DFT results

According to r2SCAN+rVV10, an O atom (bonded to Mo, and to Ti of the surface) of intact adsorbed MoOCl4 on bare C54-phase TiSi2(001) (surface coverage 0.64 nm⁻²) (remark: the thin slab distorts; the surface is metastable, as it has a lower form; partly dissociated, with a bond stretched by over 18%; at best metastable, as a reacted form is lower) has a bond length O-Mo of 1.97 Å, a bond length O-Ti (to the surface) of 1.77 Å and a height above the adsorbate-free surface's top heavy atom of 1.9 Å.
At the r2SCAN+rVV10 level, an O atom (bonded to Mo) of intact adsorbed MoOCl4 on pristine anatase TiO2(101) (surface coverage 0.86 nm⁻²) (remark: partly dissociated, with a bond stretched by over 18%; at best metastable, as a reacted form is lower) shows a bond length O-Mo of 1.66 Å and a height above the adsorbate-free surface's top heavy atom of 2.2 Å.
At the r2SCAN+rVV10 level, an O atom (bonded to Mo) of intact adsorbed MoO2Cl2 on bare diamond(100), with symmetric dimers (2×1) (coverage 0.99 per nm²) (remark: partly dissociated, with a bond stretched by over 18%) shows a bond length O-Mo of 1.66 Å and a height above the adsorbate-free surface's top heavy atom of 2.7 Å.
According to r2SCAN+rVV10, a surface O atom (bonded to Mo of the adsorbate; 4.5 Å above the adsorbate-free surface's top heavy atom) beside reacted MoF6 (split into F5MoO (with O from the slab, on Zn) and F (on Zn)) on bare wurtzite ZnO(10-10) (coverage 0.75 per nm²) (remark: other products may be lower) has a bond length O-Mo (to the adsorbate) of 1.66 Å.
According to r2SCAN+rVV10, an O atom (in MoO2; bonded to Mo) of the adsorbed product of the step O-H* + O-MoO2Cl* → (O)2MoO2* + HCl (earlier: MoO2Cl2 binds at O-H and loses Cl as HCl) on OH-terminated m-HfO2(001) (7.6 bridging OH nm⁻²) (surface coverage 0.95 nm⁻²) (remark: the product may have lower forms) has a bond length O-Mo of 1.68 Å and a height above the adsorbate-free surface's top heavy atom of 2.3 Å.
At the r2SCAN+rVV10 level, an O atom (in Cl2MoO2; bonded to Mo) of reacted MoO2Cl2 (turned into BrCl2MoO2 (with Br from the slab, on Si)) on Br-covered Si(100)-p(2×1) with all dimers doubly occupied (one Br per dimer Si) (surface coverage 0.85 nm⁻²) (remark: other products may be lower) shows a bond length O-Mo of 1.65 Å and a height above the adsorbate-free surface's top heavy atom of 1.3 Å.